{"compound": "potassium magnesium tungsten nitride (K4MgWN4)", "space_group": "#23", "method": "HSE06", "theoretical least direct gap [eV]": 3.36}
{"compound": "spessartine (Mn3Al2Si3O12)", "method": "HSE06", "theoretical least direct gap [eV]": 5.44, "density [g/cm³]": 4.20, "energy above competing phases [meV/atom]": 5, "measured": "density 4.19 g/cm³ (spessartine garnet)"}
{"compound": "Mg2PtO4", "space_group": "P4122", "method": "HSE06", "theoretical least direct gap [eV]": 3.73}
{"compound": "AgCu2TaSe4", "space_group": "P-42m", "method": "HSE06", "theoretical least direct gap [eV]": 2.44}